nitrogen incorporated in place of oxygen in the amorphous InGaZnO₄ network (O site originally coordinated by Zn (1.97 Å) and three In (2.06, 2.20 and 2.21 Å)) was studied in HISS (remark: a learned potential made the glass; not checked against measurements, and a related check on crystals missed; one site in one model), where its transition level below conduction band (+1/-1) equals 1.89 eV and its transition level above valence band (+1/-1) equals 1.38 eV. Within B2GP-PLYP-D3(BJ)//ωB97X-D3(BJ), the gas-phase dissociative ionization e⁻ + GaMe2(OiPr) → GaMe2 + OiPr⁺ (rearranged) + 2 e⁻ (remark: not checked against measurements) is found to have a thermochemical threshold energy at 0 K of 9.82 eV.